## ScZrGa2Ge2 [Amm2], (010) surface, 5.8 Å film
LDA results
work function: 3.81 eV